First-principles data

HgGaCl4 (P-1) was studied in PBE+D3, where its ΔHf equals -1.04 eV/atom.

BaSO4 (P21/c) was studied in HSE06 hybrid DFT, where its ΔHf equals -2.34 eV/atom. When BaSO4 (barite, Pnma) is measured, the formation enthalpy is -1473 kJ/mol (298 K).

Within r²SCANh, beryllium silicon nitride (Pm, #6) is found to have a computed VBM–CBM gap of 5.87 eV.

Within r2SCAN meta-GGA, LiMgNiSn (F-43m) is found to have a modulus of elasticity in shear of 52 GPa and a Young's modulus of 128 GPa.

Within DFT (PBE), hafnium tantalum germanide (HfTa3Ge) (P4/nmm, #129) is found to have a mass per unit volume of 14.15 g/cc, a ΔE vs. competing phases of 60 meV per atom, a cohesion energy of 7.18 eV/atom and a DOS(EF) of 0.96 per eV per atom.

Within r2SCAN meta-GGA, LiPtPb (P63/mmc) is found to have a mass per unit volume of 11.98 g/cc, a ΔE vs. competing phases of 1 meV per atom, a cohesion energy of 3.81 eV/atom and a DOS(EF) of 0.33 per eV per atom.

La3Mg4Cd4 intermetallic (R-3m, #166) was studied in r2SCAN meta-GGA, where its ΔHf equals -0.25 eV/atom.

Ge1 Mn3 Te2 (R-3m, #166) was studied in r2SCAN meta-GGA, where its net spin moment equals 0.53 Bohr magnetons per atom.

Within DD-r²SCANH with spin-orbit coupling, As2 Ba4 O1 (Cmce, #64) is found to have a computed VBM–CBM gap of 1.65 eV.

Within r²SCAN fit to orders, Monte Carlo, manganese chromium oxide (MnCrO3) (P-1, #2) (transition: Néel) is found to have a T_N (fit to magnetic configurations) of 179 K.

Within HSE06 hybrid DFT, sodium tantalum chloride (P312, #149) is found to have a computed VBM–CBM gap of 4.05 eV.

rubidium actinium tin oxide (RbAcSn2O6) (P4/mmm, #123) was studied in r²SCANh, where its net spin moment equals 0.00 Bohr magnetons per atom.